Task: estimate the r²SCAN result for HoPt2Si (Pnma).
Answer: plasma energy in r2SCAN 2.89 eV, resistivity at 300 K of a square wire 8 nm wide in r2SCAN 77.8 μΩ cm, phonon-limited resistivity at 77 K by Ziman's formula in r2SCAN 12.17 μΩ cm, Drude lifetime of the electrons at 300 K in r2SCAN 9.4 fs, rise of the phonon-limited resistivity with temperature at 300 K 0.356 % per K and ratio of the highest to the lowest resistivity by direction in r2SCAN 1.75